Relaxed structures from a DFT study of AlI adsorbed on Al/Ir-terminated IrAl(110) precovered with 7.8 Cl per nm²

They can include metastable forms and reference structures, such as a clean host or a free molecule. Learned potentials proposed many of the starting structures, and made any amorphous part.

A slab (Al33Cl8IIr32), relaxed in rev-vdW-DF2 with the first 32 atoms held:
74
Lattice="10.4141 0 0 -3.4714 9.8185 0 0 0 25" pbc="T T F"
Ir 0.868 1.227 6
Al 3.471 1.227 6
Ir 6.075 1.227 6
Al 8.678 1.227 6
Al 0 3.682 6
Ir 2.603 3.682 6
Al 5.207 3.682 6
Ir 7.81 3.682 6
Ir -0.868 6.136 6
Al 1.736 6.136 6
Ir 4.339 6.136 6
Al 6.943 6.136 6
Al -1.736 8.591 6
Ir 0.868 8.591 6
Al 3.471 8.591 6
Ir 6.075 8.591 6
Al 0 0 8.126
Ir 2.603 0 8.126
Al 5.207 0 8.126
Ir 7.81 0 8.126
Ir -0.868 2.455 8.126
Al 1.736 2.455 8.126
Ir 4.339 2.455 8.126
Al 6.943 2.455 8.126
Al -1.736 4.909 8.126
Ir 0.868 4.909 8.126
Al 3.471 4.909 8.126
Ir 6.075 4.909 8.126
Ir -2.603 7.364 8.126
Al 0 7.364 8.126
Ir 2.603 7.364 8.126
Al 5.207 7.364 8.126
Ir 0.858 1.224 10.219
Ir 6.063 1.239 10.209
Al 8.667 1.235 10.22
Ir 2.624 3.669 10.196
Ir 7.801 3.693 10.213
Ir 4.357 6.134 10.207
Ir 0.857 8.586 10.221
Al 3.457 8.589 10.226
Ir 6.094 8.583 10.24
Al 3.473 1.226 10.258
Al 0.02 3.677 10.25
Al 5.204 3.686 10.265
Ir -0.851 6.123 10.252
Al 1.761 6.118 10.254
Al 6.958 6.143 10.256
Al -1.732 8.587 10.264
Ir 7.663 0.091 12.177
Ir -0.796 2.361 12.214
Ir 2.701 7.305 12.231
Ir 4.253 2.536 12.273
Ir 1.06 4.786 12.256
Ir 6.13 4.9 12.325
Ir -2.579 7.344 12.312
Ir -0.737 9.739 12.259
Al 5.224 7.357 12.447
Al -1.695 4.86 12.461
Al 0.044 7.317 12.508
Al 6.943 9.776 12.528
Al 1.736 2.373 12.603
Al 6.945 2.494 12.715
Al 5.217 0.029 12.787
Al 3.585 4.976 12.915
Cl -0.106 5.522 14.296
Cl 5.217 9.108 14.285
Cl 1.755 0.759 14.434
Cl 8.614 2.66 14.437
Cl 5.124 1.808 14.5
Cl 1.893 8.167 14.454
Al 6.193 5.246 14.768
Cl 7.576 7.139 14.808
Cl 3.883 5.346 15.24
I 6.889 4.306 17.012

A slab (Al33Cl8IIr32), relaxed in rev-vdW-DF2 with the first 32 atoms held:
74
Lattice="10.4141 0 0 -3.4714 9.8185 0 0 0 25" pbc="T T F"
Ir 0.868 1.227 6
Al 3.471 1.227 6
Ir 6.075 1.227 6
Al 8.678 1.227 6
Al 0 3.682 6
Ir 2.603 3.682 6
Al 5.207 3.682 6
Ir 7.81 3.682 6
Ir -0.868 6.136 6
Al 1.736 6.136 6
Ir 4.339 6.136 6
Al 6.943 6.136 6
Al -1.736 8.591 6
Ir 0.868 8.591 6
Al 3.471 8.591 6
Ir 6.075 8.591 6
Al 0 0 8.126
Ir 2.603 0 8.126
Al 5.207 0 8.126
Ir 7.81 0 8.126
Ir -0.868 2.455 8.126
Al 1.736 2.455 8.126
Ir 4.339 2.455 8.126
Al 6.943 2.455 8.126
Al -1.736 4.909 8.126
Ir 0.868 4.909 8.126
Al 3.471 4.909 8.126
Ir 6.075 4.909 8.126
Ir -2.603 7.364 8.126
Al 0 7.364 8.126
Ir 2.603 7.364 8.126
Al 5.207 7.364 8.126
Ir 0.853 1.232 10.213
Al 3.462 1.232 10.234
Ir 6.091 1.212 10.225
Al 8.688 1.227 10.234
Al 0.011 3.693 10.223
Ir 2.615 3.678 10.23
Al 5.2 3.677 10.237
Ir 7.793 3.697 10.214
Ir -0.883 6.142 10.217
Al 1.741 6.145 10.219
Ir 4.342 6.143 10.215
Ir 0.843 8.606 10.224
Ir 6.099 8.574 10.248
Al 6.937 6.148 10.277
Al -1.752 8.589 10.275
Al 3.484 8.595 10.26
Ir -0.741 2.44 12.198
Ir 4.237 2.503 12.225
Ir 0.786 5.009 12.202
Ir 2.649 7.311 12.224
Ir -0.797 9.794 12.246
Ir 7.774 0.098 12.253
Ir 6.076 4.905 12.311
Ir 7.749 7.383 12.358
Al 6.921 2.503 12.504
Al 8.646 4.877 12.524
Al -0.026 7.386 12.543
Al 0.019 0.006 12.624
Al 5.232 0.005 12.576
Al 3.495 4.91 12.561
Al 1.74 2.468 12.739
Al 5.134 7.328 12.683
Cl 8.956 0.028 14.449
Cl 5.274 1.628 14.366
Cl 8.953 3.386 14.395
Cl 1.905 4.377 14.394
Cl 1.437 7.852 14.405
Cl 1.93 0.808 14.497
Al 6.306 5.392 14.726
Cl -2.381 6.973 14.827
Cl 4.679 6.891 15.12
I 6.404 4.096 16.882

A slab (Al33Cl8IIr32), relaxed in rev-vdW-DF2 with the first 32 atoms held:
74
Lattice="10.4141 0 0 -3.4714 9.8185 0 0 0 25" pbc="T T F"
Ir 0.868 1.227 6
Al 3.471 1.227 6
Ir 6.075 1.227 6
Al 8.678 1.227 6
Al 0 3.682 6
Ir 2.603 3.682 6
Al 5.207 3.682 6
Ir 7.81 3.682 6
Ir -0.868 6.136 6
Al 1.736 6.136 6
Ir 4.339 6.136 6
Al 6.943 6.136 6
Al -1.736 8.591 6
Ir 0.868 8.591 6
Al 3.471 8.591 6
Ir 6.075 8.591 6
Al 0 0 8.126
Ir 2.603 0 8.126
Al 5.207 0 8.126
Ir 7.81 0 8.126
Ir -0.868 2.455 8.126
Al 1.736 2.455 8.126
Ir 4.339 2.455 8.126
Al 6.943 2.455 8.126
Al -1.736 4.909 8.126
Ir 0.868 4.909 8.126
Al 3.471 4.909 8.126
Ir 6.075 4.909 8.126
Ir -2.603 7.364 8.126
Al 0 7.364 8.126
Ir 2.603 7.364 8.126
Al 5.207 7.364 8.126
Ir 0.854 1.228 10.208
Al 3.454 1.231 10.233
Ir 6.07 1.233 10.232
Al 8.681 1.233 10.224
Al 0.003 3.672 10.243
Ir 2.606 3.681 10.221
Ir 7.785 3.699 10.248
Ir -0.878 6.137 10.216
Al 1.738 6.138 10.237
Ir 4.347 6.146 10.214
Ir 0.86 8.597 10.218
Al 3.477 8.597 10.235
Ir 6.109 8.56 10.223
Al 5.202 3.698 10.257
Al 6.94 6.133 10.296
Al -1.736 8.584 10.263
Ir 7.833 0.018 12.204
Ir -0.748 2.38 12.24
Ir 4.224 2.507 12.224
Ir 0.773 4.976 12.225
Ir 2.699 7.301 12.242
Ir -0.773 9.771 12.239
Ir 6.033 4.911 12.347
Ir -2.604 7.372 12.359
Al 0.036 0 12.453
Al 6.946 2.447 12.463
Al 3.42 4.885 12.515
Al 8.662 4.879 12.493
Al 0.047 7.384 12.533
Al 1.766 9.8 12.51
Al 5.213 7.408 12.569
Al 1.736 2.441 12.798
Cl 5.375 1.577 14.333
Cl 8.677 3.256 14.364
Cl 1.791 4.321 14.45
Cl 1.538 7.814 14.418
Cl 1.888 0.75 14.498
Cl 5.755 4.785 14.889
Cl -2.117 7.187 14.872
Cl 4.993 8.13 15.186
Al 6.411 6.64 15.87
I 6.695 6.358 18.304

A slab (Al33Cl8IIr32), relaxed in rev-vdW-DF2 with the first 32 atoms held:
74
Lattice="10.4141 0 0 -3.4714 9.8185 0 0 0 25" pbc="T T F"
Ir 0.868 1.227 6
Al 3.471 1.227 6
Ir 6.075 1.227 6
Al 8.678 1.227 6
Al 0 3.682 6
Ir 2.603 3.682 6
Al 5.207 3.682 6
Ir 7.81 3.682 6
Ir -0.868 6.136 6
Al 1.736 6.136 6
Ir 4.339 6.136 6
Al 6.943 6.136 6
Al -1.736 8.591 6
Ir 0.868 8.591 6
Al 3.471 8.591 6
Ir 6.075 8.591 6
Al 0 0 8.126
Ir 2.603 0 8.126
Al 5.207 0 8.126
Ir 7.81 0 8.126
Ir -0.868 2.455 8.126
Al 1.736 2.455 8.126
Ir 4.339 2.455 8.126
Al 6.943 2.455 8.126
Al -1.736 4.909 8.126
Ir 0.868 4.909 8.126
Al 3.471 4.909 8.126
Ir 6.075 4.909 8.126
Ir -2.603 7.364 8.126
Al 0 7.364 8.126
Ir 2.603 7.364 8.126
Al 5.207 7.364 8.126
Ir 0.86 1.236 10.215
Ir 6.076 1.235 10.204
Al 8.675 1.225 10.225
Al -0.001 3.68 10.243
Ir 2.625 3.666 10.213
Ir 7.795 3.698 10.224
Ir -0.873 6.134 10.243
Al 1.743 6.117 10.247
Ir 4.356 6.128 10.214
Al -1.731 8.597 10.25
Ir 0.856 8.593 10.224
Al 3.475 8.576 10.215
Ir 6.098 8.57 10.235
Al 3.473 1.237 10.259
Al 5.202 3.687 10.279
Al 6.946 6.139 10.277
Ir 7.712 0.024 12.188
Ir -0.795 2.353 12.22
Ir 1 4.783 12.238
Ir 2.71 7.292 12.206
Ir -0.757 9.76 12.246
Ir 4.349 2.46 12.322
Ir -2.549 7.381 12.309
Ir 6.088 4.864 12.358
Al 8.666 4.887 12.535
Al 0.056 7.316 12.529
Al -3.456 9.787 12.497
Al 1.76 9.798 12.526
Al 1.774 2.408 12.598
Al 7.001 2.457 12.562
Al 5.257 7.296 12.588
Al 3.5 4.933 12.79
Cl -0.157 5.389 14.317
Cl 5.105 8.947 14.339
Cl 1.756 0.872 14.411
Cl 8.511 2.573 14.432
Cl 1.695 8.205 14.36
Cl -2.509 7.479 14.679
Cl 4.917 2.21 14.774
Al 5.662 4.444 14.764
Cl 3.51 5.16 15.167
I 6.842 4.722 16.958

A slab (Al33Cl8IIr32), relaxed in rev-vdW-DF2 with the first 32 atoms held:
74
Lattice="10.4141 0 0 -3.4714 9.8185 0 0 0 25" pbc="T T F"
Ir 0.868 1.227 6
Al 3.471 1.227 6
Ir 6.075 1.227 6
Al 8.678 1.227 6
Al 0 3.682 6
Ir 2.603 3.682 6
Al 5.207 3.682 6
Ir 7.81 3.682 6
Ir -0.868 6.136 6
Al 1.736 6.136 6
Ir 4.339 6.136 6
Al 6.943 6.136 6
Al -1.736 8.591 6
Ir 0.868 8.591 6
Al 3.471 8.591 6
Ir 6.075 8.591 6
Al 0 0 8.126
Ir 2.603 0 8.126
Al 5.207 0 8.126
Ir 7.81 0 8.126
Ir -0.868 2.455 8.126
Al 1.736 2.455 8.126
Ir 4.339 2.455 8.126
Al 6.943 2.455 8.126
Al -1.736 4.909 8.126
Ir 0.868 4.909 8.126
Al 3.471 4.909 8.126
Ir 6.075 4.909 8.126
Ir -2.603 7.364 8.126
Al 0 7.364 8.126
Ir 2.603 7.364 8.126
Al 5.207 7.364 8.126
Ir 0.887 1.231 10.198
Al 3.486 1.218 10.241
Ir 6.098 1.216 10.224
Ir 2.603 3.684 10.226
Al 5.22 3.678 10.236
Ir 7.819 3.683 10.238
Ir -0.877 6.134 10.247
Al 1.719 6.123 10.244
Ir 4.32 6.143 10.213
Al 6.926 6.142 10.239
Al -1.751 8.613 10.238
Ir 0.886 8.584 10.221
Ir 6.066 8.586 10.188
Al 8.709 1.212 10.268
Al 0.002 3.68 10.262
Al 3.488 8.603 10.256
Ir 2.545 0.05 12.239
Ir 4.501 2.341 12.211
Ir 6.178 4.854 12.236
Ir 7.68 7.478 12.204
Ir -0.711 2.356 12.262
Ir 0.896 4.884 12.29
Ir 2.603 7.334 12.296
Ir 4.495 9.717 12.271
Al 3.513 4.876 12.391
Al 0 7.369 12.416
Al 7.032 2.408 12.558
Al 1.811 2.456 12.553
Al -1.701 4.911 12.61
Al 5.173 7.299 12.648
Al 1.779 9.741 12.742
Al 0.046 0.011 13.116
Cl 3.414 3.035 14.323
Cl -1.631 6.731 14.276
Cl 6.897 0.642 14.405
Cl 8.722 3.269 14.384
Cl 5.488 5.781 14.48
Cl 0.137 9.485 14.471
Al 2.329 6.915 14.628
Cl 1.034 5.098 14.858
Cl 0.034 0.019 15.275
I 2.96 7.677 16.903

A slab (Al32Cl8Ir32), relaxed in rev-vdW-DF2 with the first 32 atoms held:
72
Lattice="10.4141 0 0 -3.4714 9.8185 0 0 0 25" pbc="T T F"
Ir 0.868 1.227 6
Al 3.471 1.227 6
Ir 6.075 1.227 6
Al 8.678 1.227 6
Al 0 3.682 6
Ir 2.603 3.682 6
Al 5.207 3.682 6
Ir 7.81 3.682 6
Ir -0.868 6.136 6
Al 1.736 6.136 6
Ir 4.339 6.136 6
Al 6.943 6.136 6
Al -1.736 8.591 6
Ir 0.868 8.591 6
Al 3.471 8.591 6
Ir 6.075 8.591 6
Al 0 0 8.126
Ir 2.603 0 8.126
Al 5.207 0 8.126
Ir 7.81 0 8.126
Ir -0.868 2.455 8.126
Al 1.736 2.455 8.126
Ir 4.339 2.455 8.126
Al 6.943 2.455 8.126
Al -1.736 4.909 8.126
Ir 0.868 4.909 8.126
Al 3.471 4.909 8.126
Ir 6.075 4.909 8.126
Ir -2.603 7.364 8.126
Al 0 7.364 8.126
Ir 2.603 7.364 8.126
Al 5.207 7.364 8.126
Ir 0.862 1.224 10.23
Al 3.476 1.214 10.242
Ir 6.075 1.228 10.203
Al 8.674 1.235 10.228
Ir 2.624 3.668 10.194
Al 5.22 3.683 10.242
Ir 7.813 3.693 10.217
Ir -0.855 6.127 10.245
Ir 4.34 6.143 10.23
Ir 0.859 8.585 10.217
Al 3.461 8.592 10.227
Ir 6.097 8.575 10.239
Al 0.013 3.676 10.252
Al 1.745 6.125 10.251
Al 6.947 6.132 10.259
Al -1.73 8.589 10.258
Ir 7.692 0.082 12.185
Ir -0.784 2.366 12.233
Ir 4.29 2.489 12.23
Ir 2.714 7.313 12.233
Ir 1.044 4.785 12.257
Ir 6.202 4.795 12.255
Ir -2.571 7.342 12.295
Ir -0.716 9.735 12.255
Al -1.677 4.871 12.511
Al 0.058 7.322 12.511
Al 5.256 7.359 12.535
Al -3.451 9.774 12.539
Al 1.759 2.38 12.594
Al 3.55 4.913 12.6
Al 6.966 2.429 12.783
Al 1.768 9.805 12.792
Cl -0.047 5.549 14.302
Cl 5.287 9.141 14.301
Cl 1.798 0.837 14.415
Cl 5.013 5.375 14.421
Cl 5.172 1.853 14.489
Cl 8.575 2.761 14.488
Cl 1.988 8.164 14.489
Cl -2.568 7.338 14.679
